Calculated properties

## Sc2Sb2Se4TeS, sheet
LDA results
remark: doubtful
electron affinity (EA): 3.98 eV

## Mo2Se2TeS, Ta(Mo) (next to 2 Mo, 2 S, 3 Se and 1 Te) in a sheet, sublattice concentration 1/12
PBE results
remark: doubtful
WF: 5.11 eV